Calculations on the reaction SiH3(g) + H* → SiH4(g) (abstraction by a radical) at a surface C atom on H-passivated diamond(110) (1.07 nm² cell) with HSE06-D3(BJ)//r2SCAN+rVV10 with a ωB97M-V cluster correction (remark: not checked against measurements) yield an adsorption energy before reaction (negative if bound) of -0.25 eV, a reaction energy (from the separated reactants to the separated products) of 0.26 eV, a reaction energy (from the separated reactants to the adsorbed products, before desorption) of -0.04 eV and a desorption energy of the gaseous product of 0.30 eV.
Calculations on the reaction 1/2 F2(g) → F(surface) on F-covered 4H-SiC(11-20) (bare starting surface, 22.4 F nm⁻²) (1.07 nm² cell) with RPBE//r2SCAN+rVV10 (remark: r2SCAN+rVV10 missed its lab check on metals; a rebuilt layer, which a real surface needn't reach) yield a mean reaction energy (from zero up to this coverage) of -3.69 eV and a mean reaction energy (from 18.7 per nm² up to this coverage) of -3.50 eV.
With DFT-r2SCAN, we obtain for an O atom (bonded to 2 Ga; 3.31 Å from the defect) at an O vacancy holding one H (charge -1; as H on metal; the missing O was bonded to 3 Ga; nearest metals Ga at 1.4 Å, Ga at 1.7 Å, Ga at 2.1 Å, Ga at 3.1 Å and Ga at 3.5 Å) in amorphous Ga2O3 (remark: such values missed their lab check; a learned potential made the glass; metals trap two of the electrons) a quadrupole coupling C_Q of ¹⁷O of -4.79 MHz and a field-gradient asymmetry η of 0.84.
Calculations on the S_O-Ca_Hf complex in monoclinic hafnium(IV) oxide (charge -1, spin 1/2, on the O site with 3 Hf at a mean 2.08 Å, about C1 symmetry, nucleus: Hf with 7 O at 2.05 to 2.25 Å and 1 S at 2.75 Å, 2.75 Å from the atom with the most spin) with r2SCAN on HSE06 geometries (remark: this charge is never the stable one) yield a net spin on the atom (in its Voronoi cell) of -0.006 electrons.
With transition-state theory on rev-vdW-DF2//r2SCAN+rVV10, we obtain for the etch step (*GeH)(*Si)2SiH + HF(g) → (*Si)2SiHF + *GeH2 (HF breaking the Si-Ge dimer bond) on (100) surface of Si0.5Ge0.5 in the 2×1 reconstruction with one H at each end of every dimer (at the Si that starts bonded to H at 1.49, Si at 2.35, Si at 2.36 and Ge at 2.46 Å, whose 2.46 Å bond breaks, 1.22 nm² cell) (remark: r2SCAN+rVV10 missed its lab check on barriers; one random arrangement of the alloy) a log10 of the rate constant of crossing the barrier in s⁻¹ (from the adsorbed state, 25 °C) of -9.0 and a log10 of the rate constant of crossing the barrier in s⁻¹ (from the adsorbed state, 250 °C) of 0.1.
Calculations on the post-reaction complex for the gas-phase ligand metathesis RuHCl3 + SiH4 → RuH2Cl2 + SiH3Cl (singlet) with r2SCAN-D4//ωB97X-D3(BJ) (remark: not checked against measurements; a ground state's spin is unsure) yield an enthalpy at 298 K relative to the separated reactants of -135.2 kJ/mol.
With ωB97M-V without VV10//ωB97X-D3(BJ), we obtain for gaseous NbF5(thf) (name: pentafluoro(tetrahydrofuran)niobium) (remark: not checked against measurements) a mean static electronic polarizability of 13.7 Å³.
With PBEsol on HSE06 geometries, we obtain for Cd on Ga's site next to Mg on Ga's site in wurtzite GaN [P63mc] (charge -1, spin 1/2, about Cs symmetry, nucleus: Mg with 4 N at 2.02 to 2.05 Å, part of the defect, 2.05 Å from the atom with the most spin) a quadrupole coupling eQVzz/h of ²⁵Mg of 6.40 MHz and a net spin on the atom (in its Voronoi cell) of 0.004 electrons.
Calculations on the band of the Hf-O stretch of OH bonded to Hf (mixed with the motion of the slab's own bonds; the highest in wavenumber of 3 such; one mode per cell) at the reacting site before the step Hf-O-H* + GaMe3 → Hf-O-GaMe2* + CH4 (earlier: HfCl4 binds at O-H and loses Cl as HCl, then H2O replaces the grafted group's Cl with OH, releasing HCl (three times)) on α-cristobalite SiO2(101) with 4.9 single silanols per nm² (1.6 nm² cell) with rev-vdW-DF2 (remark: such values missed their lab check in r2SCAN+rVV10; less sure, as it couples to atoms that were held) yield a harmonic wavenumber of 685 cm-1.
Calculations on the Na_Zn-Ag_Zn complex in ZnO (zinc monoxide) (charge -1, spin 1/2, about Cs symmetry, nucleus: Zn with 4 O at 1.92 to 1.98 Å, 3.11 Å from the atom with the most spin, mean of 2 alike) with DD-PBE0 on HSE06 geometries (remark: sensitive to the k-mesh) yield a quadrupole coupling eQVzz/h of ⁶⁷Zn of -11.1 MHz and a net spin on the atom (in its Voronoi cell) of 0.003 electrons.
With r2SCAN+rVV10, we obtain for the SrVO3(001)/wz-GaN(0001)/SrVO3(001) heterostructure in short circuit with SrO electrode termination at both interfaces (8 cation planes thick, cubic perovskite SrVO3 strained to fit the film, abrupt single-domain model) (remark: the same calculation in HSE06 missed its lab check; an electrode reconstructed; sensitive to spin; carriers spilled into the film in r2SCAN+rVV10, so barriers and fields reflect a pinned band edge, not the interface; in GaN, electron barriers came out too high and hole barriers too low) an electron barrier (interface that the polarization points away from) of 2.60 eV, an electron barrier (interface that the polarization points toward) of -0.40 eV, a hole barrier (interface that the polarization points away from) of -0.30 eV and a hole barrier (interface that the polarization points toward) of 2.70 eV.
Calculations on the v_O-Y_Zr complex in ordered Hf0.5Zr0.5O2 [Pc] (on the O site with 1 Hf + 2 Zr neighbours at a mean 2.11 Å, net spin 0 μB at charge -1 and 1 μB at charge -2, in a metastable form at charge -1) with HISS (remark: one charge is never the lowest (negative U); the pair isn't bound at some charges; the host also self-traps holes; such values missed their lab check) yield a vertical emission energy if radiative (hole capture at charge -2) of 5.10 eV.
Calculations on the gas-phase ion-pair formation e⁻ + SiBr(OMe)3 → Si(OMe)3⁺ + Br⁻ + e⁻ with CCSD(T)//ωB97X-D3(BJ) (remark: not checked against measurements) yield a thermochemical threshold energy at 0 K of 7.19 eV.
Calculations on the aqueous cleavage of the Si-Si bond of SiH3-SiH3 (a cluster model of silicon) by F⁻ (6 further explicit waters, etchant at 1 mol/L, associative path) with B3LYP-D4/C-PCM (remark: this method missed its lab check; rough, as its top isn't a saddle) yield a Gibbs energy rise at 25 °C (between the two points that set ωB97M-V's barrier) of 105.3 kJ/mol.
Calculations on perovskite CaTiO3 with 2 In substituting for Ti and 1 O vacancy per 8 formula units (lowest arrangement found, stress-free, space group P1) with r2SCAN+rVV10 (remark: not checked against measurements) yield a largest displacement of O from its ideal site of 0.80 Å.
With ωB97M-V//ωB97X-D3(BJ), we obtain for the ligand-exchange reaction TaI5 + Al(N(CH3)2)3 → Ta(N(CH3)2)I4 + Al(N(CH3)2)2I in the gas phase (remark: not checked against measurements; one step's saddle wasn't found in DFT) a transition-state enthalpy at 298 K (relative to the separated reactants, singlet path, step 2 of 2) of -85.6 kJ/mol.
Calculations on the reaction Mo(NH)(PF3)4* → Mo(NH)(PF3)3* + PF3* on Mo/N-terminated β-Mo2N(001) with harmonic transition-state theory on rev-vdW-DF2 (remark: this method missed its lab check on barriers; further bonds break past the saddle) yield a log10 of the backward rate constant in s⁻¹ (300 °C, per site at unit coverages) of 7.7.
Calculations on a Ga atom (neighbours O at 1.82, 1.82 and 1.86 Å; H at 1.58 Å; nearest metal In at 2.90 Å; 1.58 Å from the defect) at an O vacancy holding two H (charge 0; as two H on metals; the missing O was bonded to 2 In and 1 Ga; nearest metals Ga at 2.0 Å, In at 2.0 Å, In at 2.2 Å, Ga at 3.2 Å and Ga at 3.4 Å) in amorphous In-Ga-Zn oxide (In:Ga:Zn = 3:2:1) with LAK on r2SCAN geometries (remark: such values missed their lab check; a learned potential made the glass) yield a quadrupole coupling C_Q of ⁷¹Ga of -4.7 MHz and a field-gradient asymmetry η of 0.64.
With LAK on r2SCAN geometries, we obtain for an O atom (bonded to 1 In, 1 Ga and 1 Zn; 3.65 Å from the defect) at an O vacancy with one H 3.3 Å away (charge -1; as H on metal; the missing O was bonded to 2 Ga and 1 Zn; the metals nearest to the vacant site are In at 1.5 Å, Ga at 1.8 Å, Zn at 2.1 Å, In at 3.2 Å and Ga at 3.3 Å) in amorphous In-Ga-Zn oxide (In:Ga:Zn = 1:2:1) (remark: such values missed their lab check; a learned potential made the glass; metals trap two of the electrons, and in HSE06 such forms are almost never as stable as charge +1) a quadrupole coupling C_Q of ¹⁷O of 5.16 MHz.
With RPBE on rescaled r2SCAN geometries, we obtain for the Br_i defect in Al (aluminium) [Fm-3m] (under 1 bar each of HBr and H2, if no compound forms) (remark: not checked against measurements; the small cell strains the interstitial, raising its energy) a log10 of the solubility in Br atoms per host atom (100 °C) of -72.5, a log10 of the solubility in Br atoms per host atom (400 °C) of -42.4 and a log10 of the solubility in Br atoms per host atom (800 °C) of -28.4.
Calculations on the reaction Ru(PhEt)* → Ru(cyclo[C(CH2CH2)CHCHCHCHCH])* + H* on Ru(10-15) precovered with 13.3 O per nm² (1.35 nm² cell, PhEt: ethylbenzene) with harmonic transition-state theory on r2SCAN+rVV10//rev-vdW-DF2 (remark: the same calculation in rev-vdW-DF2 missed its lab check on clean surfaces' barriers; the layer rearranges into a higher form than its reference, and a lower one may exist; the surface itself rearranges; the search may have missed a lower arrangement of the layer) yield a log10 of the backward rate constant in s⁻¹ (300 °C, per site at unit coverages) of 5.2.
With r2SCAN+rVV10, we obtain for the band of the rock of NH2 bonded to Si (the 3rd highest in wavenumber of 3 such; one mode per cell) at the reacting site after the step N-HfCl(NH2)2* + NH3 → N-Hf(NH2)3* + HCl (earlier: HfCl4 binds at N-H and loses Cl as HCl, then NH3 replaces the grafted group's Cl with NH2, releasing HCl (twice)) on NH2/NH-terminated β-Si3N4(0001) (6.0 NH2 nm⁻², 6.0 NH nm⁻²) (1.5 nm² cell) (remark: not checked against measurements; the product may have lower forms; less sure, as it couples to atoms that were held) an infrared intensity (per cell, field normal to the surface) of 3.6 km/mol.
Calculations on the second intermediate in the aqueous cleavage of the Si-O bond of SiF3-OSn(OH)3 (a cluster model of a silicate of Sn) by H3PO4 (3 further explicit waters, etchant at 1 mol/L, associative path; at this point: adduct) with B3LYP-D4/C-PCM yield a Si-O distance (bond to the leaving group) of 1.797 Å.
With r2SCAN+rVV10, we obtain for the polar Pca2₁ phase of HfO2 with 6.25 cat.% Ti ((111) film at -2% biaxial strain, one quasi-random Hf30Ti2O64 cell, uniform polarization reversal with the polar and spacer layers swapping roles) (remark: not checked against measurements) a switching barrier of 66.2 meV per formula unit, an energy of the reversed state relative to the start, with the dopants left in place of 0.0 meV per formula unit, a spontaneous polarization (half the charge switched along c) of 59.1 μC/cm² and a spontaneous polarization (normal to the film) of 35.3 μC/cm².
Calculations on a near-interface oxygen vacancy in the a-Al2O3/ZnO(11-20) stack (0.5 Å into the ZnO from interface 1, at a site bonded to 1 Al + 3 Zn, Fermi level at the VBM of ZnO, against O2 molecules) with DFT-r2SCAN (remark: one site in one model; not checked against measurements) yield a formation energy (charge +2) of 2.56 eV, a formation energy (charge +1) of 3.91 eV and a formation energy (charge 0) of 4.86 eV.
With DFT-HSE06, we obtain for Pt on Al's site in GaAl3P4 [P-43m] (an ordered alloy, with the pure elements as reservoirs) (remark: a hybrid suits this metal reservoir poorly; not checked against measurements) a formation energy with Fermi level in mid gap of 2.43 eV, a most stable charge with Fermi level in mid gap of 0.00 e, a formation energy with Fermi level at valence band top (charge +2) of 1.78 eV, a formation energy with Fermi level at valence band top (charge +1) of 1.79 eV, a formation energy with Fermi level at valence band top (charge 0) of 2.43 eV and a formation energy with Fermi level at valence band top (charge -1) of 3.65 eV.
Calculations on the P_Ge-C_Ge complex in Ge (germanium) (net spin 1 μB at charge 0 and 0 μB at charge -1) with DFT-HSE06 (remark: the pair isn't bound at some charges; such energies were too low in their lab check) yield a vertical emission energy if radiative (electron capture at charge 0) of 0.08 eV, a vertical photoionization energy (electron release from charge -1) of 0.34 eV, a vertical emission energy if radiative (hole capture at charge -1) of 0.45 eV and a vertical photoionization energy (hole release from charge 0) of 0.71 eV.
Calculations on an O atom (bonded to 1 Ga and 3 Zn; 3.26 Å from the defect) at interstitial H (charge +1; as a hydroxyl; nearest metals Zn at 2.3 Å, Zn at 2.4 Å, Ga at 2.6 Å, Zn at 2.7 Å and Zn at 3.1 Å) in gallium zinc oxide (amorphous, 1 Ga per 2 Zn) with DFT-r2SCAN (remark: such values missed their lab check; a learned potential made the glass; includes a lasting rearrangement of the glass) yield a quadrupole coupling C_Q of ¹⁷O of 3.13 MHz and a field-gradient asymmetry η of 0.63.
Calculations on an O atom (neighbours In at 2.05 Å (which has 4 O), In at 2.08 Å (5 O), In at 2.12 Å (6 O)) in underdense amorphous InGaZnO4 of density 4.75 g/cm³ (defect-free, quenched sample 8, 1 eV broadening, energy scale calibrated to ZnO's measured peak) with LAK with a full core hole on r2SCAN geometries (remark: such values missed their lab check; a learned potential made the glass) yield an onset of the O K-edge absorption (where the cross-section reaches 0.25 Mb) of 531.09 eV, a centroid of the O K-edge absorption (over 528 to 548 eV) of 538.19 eV, a peak energy of the O K-edge absorption (1st of 4 peaks) of 533.6 eV, a peak energy of the O K-edge absorption (2nd of 4 peaks) of 535.9 eV, a peak energy of the O K-edge absorption (3rd of 4 peaks) of 540.6 eV and a peak energy of the O K-edge absorption (4th of 4 peaks) of 542.6 eV.
Calculations on AlH(CH3)2 on Al-terminated NiAl(100) with RPBE//rev-vdW-DF2 (remark: the same calculation in rev-vdW-DF2 missed its lab check on binding energies; some starts fell apart, so it may be short-lived) yield a harmonic free energy of adsorption at 10 Pa (200 °C) of -0.12 eV, a harmonic free energy of adsorption at 10 Pa (300 °C) of 0.15 eV and a harmonic free energy of adsorption at 10 Pa (400 °C) of 0.42 eV.
With DFT-HSE06, we obtain for an O vacancy near the interface of amorphous Al2O3 on amorphous SiO2 (2.6 Å into the amorphous Al2O3 from interface 1) (remark: one site in one model; shallow levels aren't counted; a nearby site is lower; a lower state of another sort isn't counted; a lower structure may be missing) a stable charge with the Fermi level at the VBM of amorphous Al2O3 of 2 e and a stable charge with the Fermi level at the CBM of amorphous Al2O3 of 0.00 e.
With DFT-HSE06, we obtain for a Ga vacancy with added H near the interface of SiO2 on the polar faces of GaN (3.3 Å into the GaN from interface 1, the Ga face, (0001), of GaN against SiO2) (remark: one site in one model; one charge is only metastable; the defect moves or rebonds away from this site; a broken-symmetry spin state; this method missed its lab check) a transition level above valence band of GaN (+2/+1) of -0.07 eV.